First-principles data

* aqueous cleavage of the Hf-N bond of Hf(NH2)3-NHHf(NH2)3 (a cluster model of a nitrogen-rich nitride of Hf) by OH⁻, 1 M etchant, +3 explicit H2O, hydrolytic cleavage: PBE0-D3(BJ)/SMD//B3LYP-D4 (remark: this method missed its lab check; the change with temperature is unreliable; the metal has fewer neighbors than in many solids, so may react far more easily than its film; the metal may hold too few waters; ωB97M-V's barriers on metals are below measured ones; forms with a further bridge, which can be much lower, were left out) log10 of the Eyring rate per bond in s⁻¹ (80 °C, 1 mol/L of etchant) 6.0
* aqueous hydrolysis of Si(CH3)3-OSi(CH3)3 at the Si–O linkage, pure water, 3 explicit water molecules added, direct reaction, no adduct formed: LC-ωPBE-D3(BJ)/SMD//B3LYP-D4 (remark: this method missed its lab check; the change with temperature is unreliable) log10 of the Eyring rate per bond in s⁻¹ (80 °C, in pure water) -13.0, log10 of the Eyring rate per bond in s⁻¹ (160 °C, in pure water) -10.1
* the aqueous cleavage of the Si-O bond of Si(OH)2-O in the ring Si(OH)2O(Si(OH)2O)2 (a cluster model of strained SiO2) by acid hydrolysis with H3O⁺, 3 further explicit waters, etchant at 1 mol/L, associative path: r2SCAN-D4/SMD//B3LYP-D4 (remark: this method missed its lab check; the change with temperature is unreliable; probably too high, as the hydronium must stay beside the bond) log10 of the Eyring rate per bond in s⁻¹ (80 °C, 1 mol/L of etchant) -1.7, log10 of the Eyring rate per bond in s⁻¹ (160 °C, 1 mol/L of etchant) -1.0
* aqueous cleavage of the Ti-N bond of Ti(OOH)(OH)2-NHTi(OH)3 (a cluster model of titanium nitride in peroxide) by acid hydrolysis with H3O⁺, 1 M etchant, +3 explicit H2O, hydrolytic cleavage: LC-ωPBE-D3(BJ)/SMD//B3LYP-D4 (remark: this method missed its lab check; the change with temperature is unreliable; the metal has fewer neighbors than in many solids, so may react far more easily than its film; the metal may hold too few waters; ωB97M-V's barriers on metals are below measured ones; forms with a further bridge, which can be much lower, were left out) log10 of the Eyring rate per bond in s⁻¹ (80 °C, 1 mol/L of etchant) 6.6, log10 of the Eyring rate per bond in s⁻¹ (160 °C, 1 mol/L of etchant) 5.8
* aqueous-phase hydrolysis of the Y-O linkage by H3O⁺ in the Y(OH)F(H2O)-OY(OH)2(H2O) cluster representing Y2O3, 1 M etchant, +3 explicit H2O, hydrolytic cleavage: ωB97M-V/C-PCM//B3LYP-D4 (remark: this method missed its lab check; the change with temperature is unreliable; the metal has fewer neighbors than in many solids, so may react far more easily than its film; the metal may hold too few waters; ωB97M-V's barriers on metals are below measured ones; forms with a further bridge, which can be much lower, were left out) log10 of the Eyring rate per bond in s⁻¹ (80 °C, 1 mol/L of etchant) 4.6, log10 of the Eyring rate per bond in s⁻¹ (160 °C, 1 mol/L of etchant) 5.9
* aqueous cleavage of the Si-Si bond of SiH3-SiH3 (a cluster model of silicon) by water (helped by NH3), 3 added explicit waters, c(etchant) = 1 mol/L, along the associative path: PBE0-D3(BJ)/SMD//B3LYP-D4 (remark: this method missed its lab check; the change with temperature is unreliable) log10 of the Eyring rate per bond in s⁻¹ (80 °C, 1 mol/L of etchant) -0.6
* aqueous cleavage of the Si-F bond of Si(OSiH3)2(OH)-F (a cluster model of fluorinated SiO2) by acid hydrolysis with H3O⁺, 3 added explicit waters, c(etchant) = 1 mol/L, along the associative path: PBE0-D3(BJ)/SMD//B3LYP-D4 (remark: this method missed its lab check; the change with temperature is unreliable; probably too high, as the hydronium must stay beside the bond) log10 of the Eyring rate per bond in s⁻¹ (80 °C, 1 mol/L of etchant) -2.7, log10 of the Eyring rate per bond in s⁻¹ (160 °C, 1 mol/L of etchant) -1.5
* breaking of the Y-O bond in a cluster model of Y2O3, YF2(H2O)-OY(OH)2(H2O), on reaction with F⁻ in the aqueous phase, plus 3 explicit H2O, etchant conc. 1 M, route beginning with attachment of the incoming group to the metal: PBE0-D3(BJ)/SMD//B3LYP-D4 (remark: this method missed its lab check; the change with temperature is unreliable; the metal has fewer neighbors than in many solids, so may react far more easily than its film; the metal may hold too few waters; ωB97M-V's barriers on metals are below measured ones; forms with a further bridge, which can be much lower, were left out) log10 of the Eyring rate per bond in s⁻¹ (80 °C, 1 mol/L of etchant) 7.1
* the aqueous cleavage of the In-N bond of InCl2(H2O)-NH2 (a cluster model of InN) by HBr, 3 further explicit waters, etchant at 1 mol/L, its parts already together, a path on which the metal first binds the new group: r2SCAN-D4/SMD//B3LYP-D4 (remark: this method missed its lab check; the change with temperature is unreliable; the metal has fewer neighbors than in many solids, so may react far more easily than its film; the metal may hold too few waters; ωB97M-V's barriers on metals are below measured ones) log10 of the Eyring rate per bond in s⁻¹ (80 °C, 1 mol/L of preassociated etchant) 5.2
* SiF-Si + OH⁻ reaction in water (Si-Si dimer bond cleavage, H-capped nine-atom Si(100) cage model of silicon), 3 added explicit waters, c(etchant) = 1 mol/L, along the associative path: ωB97M-V/C-PCM//B3LYP-D4 (remark: this method missed its lab check; the change with temperature is unreliable) log10 of the Eyring rate per bond in s⁻¹ (80 °C, 1 mol/L of etchant) 5.5
* the aqueous cleavage of the Hf-O bond of Hf(OH)3-OHf(OH)3 (a cluster model of HfO2) by water, 3 further explicit waters, in pure water, hydrolysis: ωB97M-V/C-PCM//B3LYP-D4 (remark: this method missed its lab check; the change with temperature is unreliable; the metal has fewer neighbors than in many solids, so may react far more easily than its film; the metal may hold too few waters; ωB97M-V's barriers on metals are below measured ones; forms with a further bridge, which can be much lower, were left out) log10 of the Eyring rate per bond in s⁻¹ (80 °C, in pure water) 2.7, log10 of the Eyring rate per bond in s⁻¹ (160 °C, in pure water) 4.4
* aqueous Si-O scission with NH3 as the etching species (Si(OSiH3)2(OH)-OSiH3 cluster for SiO2), 3 added explicit waters, c(etchant) = 1 mol/L, along the associative path: LC-ωPBE-D3(BJ)/SMD//B3LYP-D4 (remark: this method missed its lab check; the change with temperature is unreliable) log10 of the Eyring rate per bond in s⁻¹ (80 °C, 1 mol/L of etchant) -5.4
* aqueous cleavage of the In-O bond of In(OH)2(H2O)-OZn(OH)(H2O)2 (a cluster model of an oxide of In, Ga, Zn or Sn, such as IGZO or ITO) by oxalic acid, plus 3 explicit H2O, etchant conc. 1 M, route beginning with attachment of the incoming group to the metal: LC-ωPBE-D3(BJ)/SMD//B3LYP-D4 (remark: this method missed its lab check; the change with temperature is unreliable; the metal has fewer neighbors than in many solids, so may react far more easily than its film; the metal may hold too few waters; ωB97M-V's barriers on metals are below measured ones; forms with a further bridge, which can be much lower, were left out) log10 of the Eyring rate per bond in s⁻¹ (80 °C, 1 mol/L of etchant) 7.3
* aqueous cleavage of the Si-O bond of Si(CH3)3-OSi(OH)3 (a cluster model of a silylated oxide or low-k film) by NH3, 3 additional explicit water molecules, 1 M etchant, direct pathway without adduct formation: ωB97M-V/C-PCM//B3LYP-D4 (remark: this method missed its lab check; the change with temperature is unreliable) log10 of the Eyring rate per bond in s⁻¹ (80 °C, 1 mol/L of etchant) -7.2
* aqueous Si–N cleavage of the Si(OH)3-N(SiH3)2 cluster model of SiN_x with water as the reactant and HF as the promoter, 3 added explicit waters, c(etchant) = 1 mol/L, along the associative path: PBE0-D3(BJ)/SMD//B3LYP-D4 (remark: this method missed its lab check; the change with temperature is unreliable; ωB97M-V's Si-N barriers are far below those from measured etch rates) log10 of the Eyring rate per bond in s⁻¹ (80 °C, 1 mol/L of etchant) -1.5
* Al-O bond-breaking reaction in wet etching of Al silicate by aqueous HBr (cluster model Al(OH)2(H2O)-OSi(OH)3), via initial addition of the incoming ligand to the metal, 1 M etchant as a preformed complex, 3 added explicit waters: ωB97M-V/C-PCM//B3LYP-D4 (remark: this method missed its lab check; the change with temperature is unreliable; the metal has fewer neighbors than in many solids, so may react far more easily than its film; the metal may hold too few waters; ωB97M-V's barriers on metals are below measured ones; forms with a further bridge, which can be much lower, were left out) log10 of the Eyring rate per bond in s⁻¹ (80 °C, 1 mol/L of preassociated etchant) 5.3
* aqueous cleavage of the Si-O bond of Si(OH)-O at a corner of the cube Si8O12, whose other corners bear H (a cluster model of SiO2) by HF with H3O⁺, microsolvated by 3 additional H2O, c(preassociated etchant) = 1 mol/L, associative path: LC-ωPBE-D3(BJ)/SMD//B3LYP-D4 (remark: this method missed its lab check; the change with temperature is unreliable) log10 of the Eyring rate per bond in s⁻¹ (80 °C, 1 mol/L of preassociated etchant) -1.4
* HCl-induced B–O bond rupture in aqueous solution for the borosilicate glass model B(OH)2-OSi(OH)3, microsolvated by 3 additional H2O, c(preassociated etchant) = 1 mol/L, associative path: PBE0-D3(BJ)/SMD//B3LYP-D4 (remark: this method missed its lab check; the change with temperature is unreliable) log10 of the Eyring rate per bond in s⁻¹ (80 °C, 1 mol/L of preassociated etchant) -2.7
* the aqueous cleavage of the Si-C bond of Si(OSiH3)3-CH3 (a cluster model of a low-k organosilicate) by two HF, 3 further explicit waters, etchant at 1 mol/L, its parts already together, associative path: PBE0-D3(BJ)/SMD//B3LYP-D4 (remark: this method missed its lab check; the change with temperature is unreliable) log10 of the Eyring rate per bond in s⁻¹ (80 °C, 1 mol/L of preassociated etchant) -15.5
* aqueous cleavage of the Si-O bond of Si(OH)2-O in the ring Si(OH)2O(SiH2O) (a cluster model of strained SiO2) by F⁻, 3 added explicit waters, c(etchant) = 1 mol/L, along the associative path: DLPNO-CCSD(T)/CBS//B3LYP-D4 plus ωB97M-V/SMD solvation (remark: this method missed its lab check; the change with temperature is unreliable) log10 of the Eyring rate per bond in s⁻¹ (80 °C, 1 mol/L of etchant) 7.0
* aqueous cleavage of the Sn-O bond of Sn(OH)3-OGa(OH)2(H2O) (a cluster model of an oxide of In, Ga, Zn or Sn, such as IGZO or ITO) by water, hydrolysis in pure water, 3 additional explicit water molecules: r2SCAN-D4/SMD//B3LYP-D4 (remark: this method missed its lab check; the change with temperature is unreliable; the metal has fewer neighbors than in many solids, so may react far more easily than its film; the metal may hold too few waters; ωB97M-V's barriers on metals are below measured ones; forms with a further bridge, which can be much lower, were left out) log10 of the Eyring rate per bond in s⁻¹ (80 °C, in pure water) 6.3, log10 of the Eyring rate per bond in s⁻¹ (160 °C, in pure water) 7.4
* aqueous cleavage of the Si-N bond of Si(OH)2-NH in the ring Si(OH)2NH(SiH2NH)2 (a cluster model of silicon nitride) by water, pure water, 3 explicit water molecules added, direct reaction, no adduct formed: ωB97M-V/C-PCM//B3LYP-D4 (remark: this method missed its lab check; the change with temperature is unreliable; ωB97M-V's Si-N barriers are far below those from measured etch rates) log10 of the Eyring rate per bond in s⁻¹ (80 °C, in pure water) -3.5, log10 of the Eyring rate per bond in s⁻¹ (160 °C, in pure water) -2.1
* Si-Si bond-breaking attack of HF2⁻(aq) on the Si(OH)3-SiH3 cluster model of silicon, 4 added explicit waters, c(etchant) = 1 mol/L, along the associative path: ωB97M-V/C-PCM//B3LYP-D4 (remark: this method missed its lab check; the change with temperature is unreliable) log10 of the Eyring rate per bond in s⁻¹ (80 °C, 1 mol/L of etchant) 4.6
* GeH(GeH3)2-H + HO2⁻ reaction (aqueous Ge–H oxidation, Ge cluster model), one-step oxidation, [etchant] = 1 M, 4 extra explicit H2O: PBE0-D3(BJ)/SMD//B3LYP-D4 (remark: this method missed its lab check; the change with temperature is unreliable; B3LYP-D4 and ωB97M-V disagree, so the saddle may be misplaced; ωB97M-V's barriers for Ge and SiGe are far above those from measured etch rates) log10 of the Eyring rate per bond in s⁻¹ (80 °C, 1 mol/L of etchant) -3.9